First-principles data

DFT-r2SCAN predicts that tetragonal W2Ru2GeSi7 [P4mm] has a ρ of 8.658 g/cc, a mean nearest-neighbour distance of 2.510 angstrom, a lattice parameter a of 3.233 angstrom, a c lattice constant of 15.39 angstrom and an average distance from the Ru site to its 10 nearest neighbors of 2.581 angstrom.
DFT-r2SCAN predicts that cubic ordered AgCl0.75Br0.25 [Pm-3m] has a ρ of 5.811 g/cc, a mean nearest-neighbour distance of 2.805 angstrom, a lattice parameter a of 5.609 angstrom and an average nearest-neighbor distance around Ag (CN = 6) of 2.805 angstrom.
DFT-r2SCAN predicts that orthorhombic HfNb2 [Cmcm] has a ρ of 10.42 g/cc, a mean nearest-neighbour distance of 2.740 angstrom, a lattice parameter a of 3.398 angstrom, a b lattice parameter of 13.75 angstrom, a c lattice constant of 4.973 angstrom and an average distance from the Hf site to its 14 nearest neighbors of 3.149 angstrom.
DFT-r2SCAN predicts that monoclinic Ag2In2Se3Te [C2] has a ρ of 5.699 g/cc, a mean nearest-neighbour distance of 2.648 angstrom, a lattice parameter a of 13.56 angstrom, a b lattice parameter of 6.208 angstrom, a c lattice constant of 6.278 angstrom and a cell angle beta (conventional cell) of 116.8 °.
DFT-r2SCAN gives cubic FrRbTiCl6 [F-43m] a ρ of 3.459 g/cc, a mean nearest-neighbour distance of 2.643 angstrom, a lattice parameter a of 10.30 angstrom and an average distance from the Rb site to its 12 nearest neighbors of 3.648 angstrom.
DFT-HSE06 predicts that tetragonal NaAlTe2 [P-4m2] has a ρ of 3.707 g/cc, a mean nearest-neighbour distance of 2.745 angstrom, a lattice parameter a of 4.280 angstrom, a c lattice constant of 7.463 angstrom and an average distance from the Al site to its 4 nearest neighbors of 2.640 angstrom.
DFT-r2SCAN gives monoclinic Cd3Sn3BiAs2Sb3 [Cm] a ρ of 5.912 g/cc, a mean nearest-neighbour distance of 2.711 angstrom, a lattice parameter a of 7.893 angstrom, a b lattice parameter of 13.68 angstrom, a c lattice constant of 7.829 angstrom and a cell angle beta (conventional cell) of 109.6 °.
DFT-HSE06 predicts that tetragonal SrLaS2F [P4/nmm] has a ρ of 4.234 g/cc, a mean nearest-neighbour distance of 2.625 angstrom, a lattice parameter a of 4.115 angstrom, a c lattice constant of 14.35 angstrom and an average distance from the Sr site to its 4 nearest neighbors of 2.488 angstrom.
DFT-r2SCAN predicts that tetragonal HfOTe [P4/nmm] has a ρ of 8.822 g/cc, a mean nearest-neighbour distance of 2.458 angstrom, a lattice parameter a of 3.618 angstrom, a c lattice constant of 9.263 angstrom and an average distance from the Te site to its 13 nearest neighbors of 3.398 angstrom.
DFT-r2SCAN predicts that tetragonal Sc4BiSb3S4 [I4mm] has a ρ of 5.293 g/cc, a mean nearest-neighbour distance of 2.699 angstrom, a lattice parameter a of 5.271 angstrom, a c lattice constant of 19.93 angstrom and an average distance from the S site to its 5 nearest neighbors of 2.625 angstrom.
DFT-r2SCAN predicts that monoclinic K2ScSbS4 [P2/m] has a ρ of 3.156 g/cc, a mean nearest-neighbour distance of 2.782 angstrom, a lattice parameter a of 6.888 angstrom, a b lattice parameter of 3.927 angstrom, a c lattice constant of 7.593 angstrom and a cell angle beta (conventional cell) of 107.0 °.
DFT-PBEsol predicts that monoclinic Gd3RbNa2S6 [C2/m] has a ρ of 4.497 g/cc, a mean nearest-neighbour distance of 2.801 angstrom, a lattice parameter a of 6.969 angstrom, a b lattice parameter of 12.07 angstrom, a c lattice constant of 7.363 angstrom and a cell angle beta (conventional cell) of 108.4 °.
DFT-r2SCAN gives MoTe2 [Pnnm] a ρ of 8.118 g/cc, a mean nearest-neighbour distance of 2.687 angstrom, a lattice parameter a of 5.990 angstrom, a b lattice parameter of 6.813 angstrom, a c lattice constant of 3.520 angstrom and an average distance from the Mo site to its 6 nearest neighbors of 2.709 angstrom. Measurements on MoTe2 (hexagonal, P63/mmc) find a density of 7.7 g/cm³ (298 K).
DFT-r2SCAN predicts that tetragonal LaVO4 [I41/a] (under 1.5 GPa pressure) has a ρ of 5.276 g/cc, a mean nearest-neighbour distance of 1.848 angstrom and a minimum distance from V to any other atom of 1.716 angstrom.
DFT-r2SCAN predicts that KGaSn [P63/mmc] has a ρ of 3.829 g/cc, a mean nearest-neighbour distance of 3.015 angstrom, a lattice parameter a of 4.530 angstrom, a c lattice constant of 11.10 angstrom and an average distance from the Sn site to its 3 nearest neighbors of 2.616 angstrom.
DFT-r2SCAN predicts that MgYLu2O [P4/mmm] has a ρ of 7.480 g/cc, a mean nearest-neighbour distance of 2.555 angstrom, a lattice parameter a of 4.693 angstrom, a c lattice constant of 4.829 angstrom and an average distance from the Lu site to its 2 nearest neighbors of 2.347 angstrom.